First-principles data

## NiYSi [I4_1md]
r²SCAN results
density of states N(E) averaged over approximately E_F ± 0.2 eV: 0.650 states/eV per atom

## AuIrRh2Mg4 [R-3m]
MS2 results
density of states N(E) averaged over approximately E_F ± 0.2 eV: 0.369 states/eV per atom

## BiTl3Te4 [I4/mmm]
HSE results
remark: doubtful: the average over energy may be far from the value at the Fermi level itself, and can even change the other way
density of states N(E) averaged over approximately E_F ± 0.2 eV: 0.330 states/eV per atom

## Cd5NiTi2 [I4/mmm]
r²SCAN results
density of states N(E) averaged over approximately E_F ± 0.2 eV: 0.736 states/eV per atom

## Mn2TiTe6 [C2/m], shear strain of +4.5% between the [010] and [001] directions
r2SCAN+rVV10 results
density of states N(E) averaged over approximately E_F ± 0.2 eV: 0.494 states/eV per atom
spin polarization near the Fermi level: 44.87 %
maximum atom-resolved spin moment: 3.403 μ_B

## VNbTi2Si4 [Pmmm]
OFR2 results
density of states N(E) averaged over approximately E_F ± 0.2 eV: 0.534 states/eV per atom

## MoRu3Ni2 [Amm2], +2% uniaxial strain along [100]
rev-vdW-DF2 results
density of states N(E) averaged over approximately E_F ± 0.2 eV: 1.085 states/eV per atom
E_strained − E_unstrained: 7.194 meV per atom
uniaxial stress (+ tensile, − compressive): 8.058 GPa

## GaInY4N2 [P-6m2]
HSE results
density of states N(E) averaged over approximately E_F ± 0.2 eV: 0.436 states/eV per atom